## vacant O site near the boundary between non-crystalline La2O3 and non-crystalline HfO2, 4.1 Å from interface 2 in a-HfO2, coordinated by 3 Hf
TASK results
remark: one site in one model; a nearby site is lower; a lower state of another sort isn't counted; a lower structure may be missing; the same calculation in HSE06 missed its lab check
transition level above valence band of amorphous La2O3 (+2/+1): 2.64 eV

## vacant O site near the boundary between non-crystalline La2O3 and non-crystalline SiO2, 4.9 Å from interface 2 in a-La2O3, coordinated by 4 La
HSE results
remark: one site in one model; the glass itself may hold the carrier; the defect moves or rebonds away from this site; a lower structure may be missing; this method missed its lab check
transition level above valence band of amorphous La2O3 (+2/+1): 3.95 eV
transition level below conduction band of amorphous La2O3 (+2/+1): 0.77 eV
transition level above valence band of amorphous SiO2 (+2/+1): 6.03 eV
transition level below conduction band of amorphous SiO2 (+2/+1): 1.44 eV